- GaAl₂BP₄ in R3m, #160, (0001)-plane biaxial strain: -2.4%: DFT-PBEsol (remark: doubtful) mean electronic relative permittivity 9.678, long-wavelength refractive index (mean over directions) 3.111
- Be₂CdSe₃ in Cc, #9: DFT-PBEsol mean electronic relative permittivity 6.725, long-wavelength refractive index (mean over directions) 2.593
- MgZn3Se4 in P-4m2: r²SCAN+D3(BJ) mean electronic relative permittivity 5.774, long-wavelength refractive index (mean over directions) 2.403, birefringence (extraordinary less ordinary index) -0.030
- Nb2FePtSn2 in I-42d: DFT-PBEsol (remark: doubtful) mean electronic relative permittivity 24.73, long-wavelength refractive index (mean over directions) 4.973
- HgZn₂S₃ in P6₃mc, #186: DFT-PBEsol (remark: doubtful) mean electronic relative permittivity 7.307, mean lattice thermal conductivity at 300 K 3.060 W/(m K), lattice thermal conductivity across the c axis at 300 K 3.754 W/(m K), lattice thermal conductivity along the c axis at 300 K 1.673 W/(m K), mean lattice thermal conductivity at 300 K with a single isotope of each element 3.165 W/(m K), long-wavelength refractive index (mean over directions) 2.703
- Cs₂AuAs in Cmcm, #63, under an applied pressure of 2 GPa: DFT-PBEsol (remark: doubtful) mean electronic relative permittivity 8.450, long-wavelength refractive index (mean over directions) 2.907
- SbPO₅ in P4/nmm, #129: DFT-PBEsol mean electronic relative permittivity 3.702, long-wavelength refractive index (mean over directions) 1.924, birefringence (extraordinary less ordinary index) -0.023
- NaMgBN₂ in I4̄m2, #119, under uniaxial strain of -1.5% in the [001] direction: DFT (LDA) mean electronic relative permittivity 3.086, long-wavelength refractive index (mean over directions) 1.757, birefringence (extraordinary less ordinary index) 0.231
- SiSe2O6 in P21/c: r²SCAN+D3(BJ) mean electronic relative permittivity 3.307, long-wavelength refractive index (mean over directions) 1.819
- Mg₂Si₂PSb₃ in C2, #5: HLE16 (remark: doubtful) mean electronic relative permittivity 9.618, long-wavelength refractive index (mean over directions) 3.101
- InC₃O₆H₃ in R3m, #160: HLE16 mean electronic relative permittivity 2.941, long-wavelength refractive index (mean over directions) 1.715, birefringence (extraordinary less ordinary index) -0.042
- zirconia in P4₂/nmc, #137, shear strain of +1.5% between the [100] and [001] directions: AM05 mean electronic relative permittivity 5.536, long-wavelength refractive index (mean over directions) 2.353; vs experimental value: ZrO2 (tetragonal, P42/nmc): refractive index 2.05 (film, visible region, approximate); unstrained ZrO2 (tetragonal, P42/nmc): electronic permittivity 4.9 (orientation average)